| compound | symmetry | case | functional | remark | result |
|---|---|---|---|---|---|
| RuRh$_{3}$O$_{6}$ | #146 | (01-12)-oriented surface | r2SCAN | may be polar | surface energy 1.57 J/m2 |
| PtNiCsGe$_{2}$ | #5 | - | r2SCAN | - | formation energy -0.31 eV/atom |
| ULa$_{2}$O$_{6}$ | #9 | - | r2SCAN | - | bulk modulus 82 GPa |
| IrRuTi$_{2}$ | #123 | - | r2SCAN | - | bulk modulus 237 GPa |
| PdNbTe$_{5}$ | #62 | - | r²SCAN+rVV10 | - | volume 27.6 Å³/atom |
| NaCaMg$_{4}$Cr$_{4}$Si$_{5}$O$_{24}$As | #120 | - | r²SCANh | - | calculated least direct gap 4.65 eV; calculated band gap with spin-orbit coupling 4.56 eV; density 3.96 g/cm³ |
| Ga$_{2}$Ir$_{5}$Ba$_{2}$ | #166 | - | r2SCAN | - | volume 18.9 Å³/atom |
| Zr$_{5}$Sc$_{3}$Li$_{2}$N$_{9}$ | #10 | - | r2SCAN | - | bulk modulus 205 GPa |